Calculated properties

interstitial H near the SiO$_2$/4H-SiC interfaces on both polar faces, 1.0 Å into the 4H-SiC from interface 1, the Si face, (0001), of 4H-SiC against SiO2, bonded to 1 C + 1 Si at charge +1, bonded to 3 Si at charge -1 | DFT (r2SCAN) (remark: one site in one model; its depth differs with its charge; the same calculation in HSE06 missed its lab check) | transition level above valence band of 4H-SiC (+1/-1) 1.49 eV